Calculated properties

Compound & Symmetry & Theory & Lowest optical phonon at the zone centre (negative if imaginary) [cm⁻¹] \\
\hline
Ag4SrSb2 & R-3m & r²SCAN & 41.57 \\